Computed values

Task: estimate the r2SCAN result for the (100) surface of Ti2VGe2 in P4/mbm (9.8 Å film).
Answer: average distance from each atom to its closest neighbor 2.561 Å, vertical distance between the film's topmost and bottommost nuclei 8.731 Å and separation of the closest pair of atoms 2.512 Å

Task: estimate the r2SCAN result for a (110)-oriented surface of IrNi5Zn4 in P4/mmm (3.7-Å-thick slab).
Answer: average distance from each atom to its closest neighbor 2.418 Å, vertical distance between the film's topmost and bottommost nuclei 2.431 Å and separation of the closest pair of atoms 2.346 Å

Task: estimate the r2SCAN result for the (100) surface of TiNbGe2Si2 in C2 (6.4 Å film).
Answer: average distance from each atom to its closest neighbor 2.569 Å, vertical distance between the film's topmost and bottommost nuclei 4.685 Å and separation of the closest pair of atoms 2.514 Å

Q: What does PBEsol give for a (001) thin film of Rh4Pd (~14 Å slab cut parallel to {110} of the cubic parent structure, with Co occupying the outermost Rh sites)?
A: The average distance from each atom to its closest neighbor is 2.546 Å, the z_max − z_min of the atomic positions is 11.63 Å and the nearest-neighbor distance between a substituted site and the rest of the film is 2.466 Å.